According to r2SCAN meta-GGA, NbGe₂ (niobium digermanide) (space group #63) has a volume of 17 Å³/atom.
According to HSE06, as a correction to r2SCAN, a (010) slab of Ca₂LuTaO₆ (space group #7) (against: GaAs) has an ionisation energy by HSE06 of 7.17 eV and an electron affinity by HSE06 of 1.03 eV.
At the HSE06 hybrid DFT level, BaSnSi5N8 (space group Cm) shows a calculated band gap of 4.6 eV.
According to r2SCAN meta-GGA, a (0001) slab of Ti₈Ga₅C₄ (space group #187) has a work function of 4.5 eV.
At the r2SCAN meta-GGA level, PdAlSi (space group #216) shows a bulk modulus of 141 GPa.
At the r2SCAN meta-GGA level, LiCd₂InS₄ (space group #10) shows a shear modulus of 14 GPa and a Young's modulus of 37 GPa.
According to r2SCAN+rVV10, Sr₅Ta₄O₁₅ (space group #164) has an elongation of the equilibrium shape of 1, a flatness of the equilibrium shape of 1.21, a share of the equilibrium shape on its main form of face of 29 %, a mean surface energy of the equilibrium shape of 1.32 J/m², a formation energy of a 5 nm particle of -3.236 eV per atom and a sphericity of the equilibrium shape of 0.95.
At the DFT (PBEsol) level, Ba₃Sr₂Sc₄NbO₁₃ (space group #123) shows a density of 5.40 g/cm³, an energy above competing phases of 40 meV/atom and a states at Fermi level of 0.07 per eV per atom.
At the r2SCAN meta-GGA level, Sc₂Ti₂N₃ (space group #12) shows a density of 4.54 g/cm³, a cohesive energy of 6.32 eV/atom and a states at Fermi level of 0.424 per eV per atom.
At the r2SCAN meta-GGA level, a (001) slab of CuZn₂AlS₄ (space group #121) shows a surface energy of 0.8 J/m2.
At the HSE06 hybrid DFT level, AlAsS₃ (space group #36) shows a calculated band gap of 2.2 eV.
At the r2SCAN meta-GGA level, TaW3 (space group Fm-3m) shows a shear modulus of 125 GPa and a Young's modulus of 329 GPa.
At the r2SCAN meta-GGA level, Li₂Zn₃SnS₆ (space group #113) shows a net magnetic moment of 0.0 μB/atom.
At the r2SCAN meta-GGA level, a hydrogen interstitial in Co₂FeGa (space group #225) shows a change of the cell's net moment with one H atom added of 0.45 μB.
At the r2SCAN meta-GGA level, interstitial He in alpha-quartz SiO2 (space group P3221) shows a binding energy of one added He atom of -0.52 eV and a volume that one added He atom takes up of 7.8 Å³.
At the r2SCAN meta-GGA level, HfAl₄C₄ (space group #187) shows a shear modulus of 114 GPa and a Young's modulus of 282 GPa.
According to r2SCAN meta-GGA, La15Pt7Ge9 (space group P21/m) has a formation energy of -1.0 eV/atom.
According to PET-MAD, on structures that it relaxed and DFT didn't, a (001) slab of Ni₁₁Ru₁₁Al₂₀Te₂ (space group #115) (remark: on (001), nearest to Ru) has a barrier to splitting gaseous H2 by a learned potential, which relaxed the structures of 1.31 eV and a transition-state energy for splitting H2 by a learned potential, which relaxed the structures of 1.31 eV.
At the r2SCAN+rVV10 level, Cu3TaPdTe4 (space group P-43m) shows a shear modulus of 22 GPa and a Young's modulus of 61 GPa.
According to DFT (PBEsol), a (111) slab of Sc₂Hf₂TaSi₃ (space group #63) has a work function of 3.3 eV.
According to r2SCAN+U, NaSr₈Cu₃(AsO₄)₇(SO₄) (space group #1) has a formation energy of -2.2 eV/atom.
At the r2SCAN meta-GGA level, BaCaH4 (space group P4/nmm) shows a density of 3.18 g/cm³ and a cohesive energy of 2.87 eV/atom.
According to r2SCAN+rVV10, RbNbTeO6 (space group Imma) has a density of 4.93 g/cm³, an energy above competing phases of -90 meV/atom and a cohesive energy of 5.13 eV/atom.
At the r2SCAN meta-GGA level, the (11-2) surface of CeZnV2O8 (space group C2/m) shows a surface energy of 0.4 J/m2.